Si dangling bond back-bonded to one Ge, one O and one Si near the interface of HfO2/SiO2 on Si0.5Ge0.5(001) pseudomorphically strained to Si, 0.7 Å into the Si0.5Ge0.5 from interface 1, the upper (001) face of Si0.5Ge0.5 against SiO2, total charge 0, reaction: Si• + H2O → Si-OH + H by r²SCAN + harmonic transition-state theory (remark: one path at one site in one model; the released atom ends up bonded, not free; the products have a lower arrangement; only H's modes are counted, with one too many at the saddle; no tunnelling; not checked against measurements) => kinetic isotope effect on the reverse rate constant, kH/kD, at 125 °C 0.3, kinetic isotope effect on the reverse rate constant, kH/kD, at 400 °C 0.6
a Si dangling bond (backed by two N and one O) near the interface of Si4O5N2 on Si(001), 1.9 Å into the amorphous Si4O5N2 from interface 1, total charge 0, reaction: Si• + NH3 → Si-NH2 + H by r²SCAN + harmonic transition-state theory (remark: one path at one site in one model; the bonds that change differ from those named; the released atom ends up bonded, not free; only H's modes are counted; no tunnelling; not checked against measurements) => kinetic isotope effect on the reverse rate constant, kH/kD, at 125 °C 2.4, kinetic isotope effect on the reverse rate constant, kH/kD, at 400 °C 1.8